First-principles data

According to G0W0@ωB97X-D3(BJ)//ωB97X-D3(BJ), gaseous Fe(CO)3(py) (name: tricarbonyl(pyridine)iron) (remark: not checked against measurements) has a binding energy of occupied level 19 (counted from the highest, with levels of like energy grouped) of 17.1 eV, a binding energy of occupied level 20 (counted from the highest, with levels of like energy grouped) of 17.2 eV, a binding energy of occupied level 21 (counted from the highest, with levels of like energy grouped) of 17.8 eV, a binding energy of occupied level 22 (counted from the highest, with levels of like energy grouped) of 18.2 eV, a binding energy of occupied level 23 (counted from the highest, with levels of like energy grouped) of 18.8 eV and a binding energy of occupied level 24 (counted from the highest, with levels of like energy grouped) of 21.6 eV.

At the r2SCAN+rVV10 level, the removal of one surface atom as H2O(g) on (001)-oriented anatase-phase TiO2 with HCl adsorbed on its previously bare surface at an areal density of 5.5 nm⁻² (1.28 nm² surface cell) (remark: not checked against measurements; a rebuilt layer, which a real surface needn't reach; an upper bound; the starting surface has a lower form) shows a removal energy (at the easiest site found, with any ligands taken from the surface) of 1.05 eV.

According to HSE06 at r2SCAN's lattice, N-site S complexed with a Ga vacancy in hexagonal gallium nitride (charge -1, C1 but nearly Cs symmetry, local vibrational mode: the 3rd highest of 4, in a phonon gap) (remark: its lab check passed, but had no case like this) has a harmonic wavenumber of 377 cm-1.

According to r2SCAN with a full core hole, an O atom (neighbours Ga at 1.84 Å (which has 4 O), Zn at 2.14 Å (6 O), In at 2.27 Å (5 O), In at 2.31 Å (6 O); 3.29 Å from the defect) at an O vacancy (charge +2; the missing O was bonded to 2 In, 1 Ga and 1 Zn; nearest metals Zn at 2.5 Å, In at 2.8 Å, Ga at 2.8 Å, In at 3.3 Å and In at 3.5 Å) in In-Ga-Zn oxide (amorphous, 3:2:1 metal atomic ratio) (convolved with a 1 eV broadening function, energies calibrated on the observed peak of ZnO) (remark: not checked against measurements; a learned potential made the glass; includes a lasting rearrangement of the glass) has a peak cross-section of the O K-edge absorption (1st of 3 peaks) of 1.20 Mb, a peak cross-section of the O K-edge absorption (2nd of 3 peaks) of 0.59 Mb and a peak cross-section of the O K-edge absorption (3rd of 3 peaks) of 0.75 Mb.